DFT results

PW91 run on WMoO6 [Amm2], F_i^{0}, 32-atom cell finished: cell spin magnetic moment = 1 μ_B, largest atomic spin magnetic moment = 0.323 μ_B
mBJ run on MgTiN2 [Pnma], S_N (next to 2 Mg and 3 Ti), 1 in 16 (remark: doubtful: the moment doesn't fit the electron count, so bands are partly filled on this k-mesh) finished: cell spin magnetic moment = 0.778 μ_B, largest atomic spin magnetic moment = 0.213 μ_B
r²SCAN run on Fe2TeSO8F2 [C2], neutral O interstitial, 28-atom cell finished: cell spin magnetic moment = 0.000 μ_B, largest atomic spin magnetic moment = 3.918 μ_B
r²SCAN run on KLiSnN2 [P-4m2], Ga_Sn, 1 in 6 finished: cell spin magnetic moment = 1 μ_B, largest atomic spin magnetic moment = 0.135 μ_B
LDA run on Li3Cl2Br [P3m1], Te_Br (site 2 of 2), 1 in 8 (remark: doubtful: the moment doesn't fit the electron count, so bands are partly filled on this k-mesh) finished: cell spin magnetic moment = 0.778 μ_B, largest atomic spin magnetic moment = 0.318 μ_B
TPSS run on Hf3TiO8 [I-42m], H_i^{0}, 24-atom cell finished: cell spin magnetic moment = 1 μ_B, largest atomic spin magnetic moment = 0.592 μ_B
r²SCAN run on LuScSi2O7 [C2], Sb substituting for Si, 1 in 8 finished: cell spin magnetic moment = 1 μ_B, largest atomic spin magnetic moment = 0.231 μ_B
GGA-PBE run on Ge2AsP, Si substituting for As (site 3 of 3) in a sheet, 11.1% Si finished: cell spin magnetic moment = 1 μ_B, largest atomic spin magnetic moment = 0.192 μ_B